DFT results

Mg4MnSe2Te3 (space group Imm2)
functional: r2SCAN+rVV10
remark: not the ground state; doubtful: it includes the strain energy of another functional's geometry
formation energy: -1.08 eV/atom